{"formula": "O vacancy near the interface of SiO2 deposited on the polar faces of Al0.25Ga0.75N", "case": "3.0 Å into the amorphous SiO2 from interface 1, the metal face, (0001), of Al0.25Ga0.75N against SiO2, total charge 0, reaction: Si-Si + H2 → Si-H + H-Si", "xc": "r²SCAN", "remark": "one path at one site in one model; not checked against measurements", "ΔE‡ (forward) [eV]": 0.56, "E_a,rev [eV]": 1.85, "reaction energy [eV]": -1.30}
{"formula": "an O vacancy near the interface of Al2O3 on In-terminated InP(001)", "case": "0.1 Å into the amorphous Al2O3 from interface 1, the upper cation-terminated (001) face of InP against Al2O3, total charge +2, reaction: H in the O vacancy + H on a nearby anion → the vacancy + H2", "xc": "HISS", "remark": "one path at one site in one model; the reactants have a lower arrangement; not checked against measurements", "ΔE‡ (forward) [eV]": 2.56, "reaction energy [eV]": 1.67}
{"formula": "N dangling bond (backed by two Si) near the interface of Si3N4 on GaN(1-100)", "case": "3.4 Å into the amorphous Si3N4 from interface 2, total charge 0, reaction: N• + H2 → N-H + H", "xc": "r²SCAN+rVV10", "remark": "one path at one site in one model; the released atom ends up bonded, not free; more than one step, with one saddle converged; not checked against measurements", "ΔE‡ (forward) [eV]": 0.10}
{"formula": "an O vacancy near the interface of SiO2 on relaxed Si0.25Ge0.75(001)", "case": "1.4 Å into the amorphous SiO2 from interface 1, total charge 0, reaction: Si-Si + H2 → Si-H + H-Si", "xc": "RPBE", "remark": "one path at one site in one model; the reactants have a lower arrangement; not checked against measurements", "ΔE‡ (forward) [eV]": 2.54}
{"formula": "V_O near the interface of orthorhombic HfO2 with its (100) face on amorphous SiO2", "case": "5.0 Å into the amorphous SiO2 from interface 1, total charge 0, reaction: Si-Si + H2 → Si-H + H-Si", "xc": "RPBE", "remark": "one path at one site in one model; may include a change elsewhere in the stack; not checked against measurements", "ΔE‡ (forward) [eV]": 2.14, "E_a,rev [eV]": 2.77, "reaction energy [eV]": -0.63}
{"formula": "regular Si–O bond in the interfacial region of SiO2 on Si(001)", "case": "0.5 Å into the Si from interface 1, total charge 0, reaction: Si-O + H2 → Si-H + H-O", "xc": "HISS", "remark": "one path at one site in one model; not checked against measurements", "ΔE‡ (forward) [eV]": 2.25, "E_a,rev [eV]": 1.21, "reaction energy [eV]": 1.04}
{"formula": "an N dangling bond (backed by three Ga) near the interface of Al2O3 on GaN(0001)", "case": "1.0 Å into the GaN from interface 2, the N face, (000-1), of GaN against Al2O3, total charge 0, reaction: N-H → bare N + H on a nearby anion", "xc": "r²SCAN", "remark": "one path at one site in one model; not checked against measurements", "ΔE‡ (forward) [eV]": 1.60, "E_a,rev [eV]": 0.08, "reaction energy [eV]": 1.53}
{"formula": "regular Hf–O bond near the HfO2/Ge(001) interface", "case": "1.8 Å into the amorphous HfO2 from interface 1, the upper (001) face of Ge against HfO2, total charge 0, reaction: among the atoms of Hf-O + H2O, a step that breaks Ge-Ge, O-Hf, O-Hf, Hf-O and O-H and forms Ge-O, Hf-O, Hf-O and O-H", "xc": "HISS", "remark": "one path at one site in one model; a more direct path may be much lower; an end point may not be fully relaxed; the path dips below its start; not checked against measurements", "ΔE‡ (forward) [eV]": 1.47}
{"formula": "V_O close to an interface of Si(001)/SiO2/Al-doped HfO2", "case": "0.8 Å into the amorphous SiO2 from interface 2, the first interface of SiO2 with HfO2, total charge 0, reaction: Si-Si + H2O → Si-OH + H-Si", "xc": "HISS", "remark": "one path at one site in one model; an end point may not be fully relaxed; may include a change elsewhere in the stack; not checked against measurements", "ΔE‡ (forward) [eV]": 1.79, "E_a,rev [eV]": 3.18, "reaction energy [eV]": -1.39}
{"formula": "N dangling bond (backed by three Si) near the interface of Si3N4 on Si(111)", "case": "5.2 Å into the amorphous Si3N4 from interface 1, total charge 0, reaction: N-H + H′2 → N-H′ + HH′", "xc": "HISS", "remark": "one path at one site in one model; more than one step, with one saddle converged; not checked against measurements", "ΔE‡ (forward) [eV]": 1.74, "E_a,rev [eV]": 1.74}
{"formula": "an O vacancy near the interface of amorphous SiO2 on β-Ga2O3(-201)", "case": "0.4 Å into the amorphous SiO2 from interface 1, total charge 0, reaction: the O vacancy + H2 → 2 H on its cations", "xc": "r²SCAN+rVV10", "remark": "one path at one site in one model; not checked against measurements", "ΔE‡ (forward) [eV]": 0.44, "E_a,rev [eV]": 2.94, "reaction energy [eV]": -2.50}
{"formula": "an O vacancy near the interface of HfO2/SiO2 on Si0.75Ge0.25(001) strained to Si", "case": "0.3 Å into the Si0.75Ge0.25 from interface 1, the upper (001) face of Si0.75Ge0.25 against SiO2, total charge 0, reaction: Si-Si + H2 → Si-H + H-Si", "xc": "r²SCAN", "remark": "one path at one site in one model; not checked against measurements", "ΔE‡ (forward) [eV]": 2.37, "E_a,rev [eV]": 1.56, "reaction energy [eV]": 0.81}
{"formula": "threefold As with two Ga and one As neighbour, carrying a dangling bond, near the interface of Al2O3 on As-terminated GaAs(001)", "case": "1.2 Å into the GaAs from interface 1, the upper As-terminated (001) face of GaAs against Al2O3, total charge 0, reaction: among the atoms of As• + HCl, a step that breaks Cl-H and forms As-H", "xc": "LC-ωPBE", "remark": "one path at one site in one model; a more direct path may be much lower; not checked against measurements", "ΔE‡ (forward) [eV]": 0.09, "E_a,rev [eV]": 2.26}
{"formula": "V_O near the a-SiO2/1L-MoS2 interface", "case": "3.2 Å into the amorphous SiO2 from interface 1, total charge 0, reaction: Si-Si + H2 → Si-H + H-Si", "xc": "HISS", "remark": "one path at one site in one model; may include a change elsewhere in the stack; not checked against measurements", "ΔE‡ (forward) [eV]": 2.43, "E_a,rev [eV]": 3.31, "reaction energy [eV]": -0.88}
{"formula": "O-vacancy defect near the interface between HfO2 and GaN(0001)", "case": "3.0 Å into the amorphous HfO2 from interface 1, the Ga face, (0001), of GaN against HfO2, total charge +1, reaction: H in the O vacancy → the vacancy + H on a nearby anion", "xc": "r²SCAN", "remark": "one path at one site in one model; not checked against measurements", "ΔE‡ (forward) [eV]": 3.00}